Q: What does r2SCAN+rVV10 give for Si1 Te1 V1 (P4/nmm, tetragonal)?
A: The nearest-neighbour spacing d(Si–Si) is 2.43 Å, the V–Si nearest-neighbor distance is 2.54 Å and the V–Te nearest-neighbor distance is 2.79 Å.

Task: estimate the r2SCAN+rVV10 result for barium nitride (P-3m1, trigonal).
Answer: Ba–N nearest-neighbor distance 2.60 Å

Q: What does r2SCAN give for the La-Cu-Au-Zn compound La2CuAu3Zn4 (P-4m2, tetragonal)?
A: The Au–Zn nearest-neighbor distance is 2.52 Å, the Cu–Zn nearest-neighbor distance is 2.52 Å and the La–Au nearest-neighbor distance is 3.35 Å.

Q: What does r2SCAN give for magnesium nickel phosphide (Mg2Ni9P3) (C2/c, monoclinic)?
A: The Ni–P nearest-neighbor distance is 2.17 Å and the Mg–Ni nearest-neighbor distance is 2.61 Å.

Q: What does r2SCAN+rVV10 give for potassium silver mercury bromide (KAgHgBr5) (C2/c, monoclinic)?
A: The Hg–Br nearest-neighbor distance is 2.59 Å, the Ag–Br nearest-neighbor distance is 2.60 Å and the K–Br nearest-neighbor distance is 3.33 Å.

Q: What does r2SCAN give for titanium molybdenum germanide (TiMoGe4) (Cmmm, orthorhombic)?
A: The nearest-neighbour spacing d(Ge–Ge) is 2.69 Å, the Ti–Ge nearest-neighbor distance is 2.71 Å and the Mo–Ge nearest-neighbor distance is 2.72 Å.

Q: What does r2SCAN+rVV10 give for C22H14N4O4 (P-1, triclinic)?
A: The H–N nearest-neighbor distance is 1.01 Å, the C–H nearest-neighbor distance is 1.08 Å, the nearest-neighbour spacing d(C–C) is 1.22 Å, the O–N nearest-neighbor distance is 1.24 Å and the C–N nearest-neighbor distance is 1.33 Å.

Task: estimate the r2SCAN result for MnCo3 (Immm).
Answer: nearest-neighbour spacing d(Co–Co) 2.42 Å and Mn–Co nearest-neighbor distance 2.46 Å

Task: estimate the r2SCAN result for YCoGa5 (P4/mmm).
Answer: Co–Ga nearest-neighbor distance 2.45 Å and Y–Ga nearest-neighbor distance 2.96 Å

Task: estimate the r2SCAN result for the Ba-Pt-Zn compound Ba3Pt3Zn2 (Cmcm, orthorhombic).
Answer: Pt–Zn nearest-neighbor distance 2.57 Å and Ba–Pt nearest-neighbor distance 3.19 Å

Q: What does r2SCAN give for Sr3AgAu3 (C2/m)?
A: The Ag–Au nearest-neighbor distance is 2.75 Å, the nearest-neighbour spacing d(Au–Au) is 2.83 Å, the Sr–Ag nearest-neighbor distance is 3.22 Å and the Sr–Au nearest-neighbor distance is 3.24 Å.

Q: What does r2SCAN+rVV10 give for F1 I2 Pb1 Rb1 (P4/mmm, tetragonal)?
A: The Pb–F nearest-neighbor distance is 2.34 Å, the Pb–I nearest-neighbor distance is 3.20 Å and the Rb–I nearest-neighbor distance is 3.96 Å.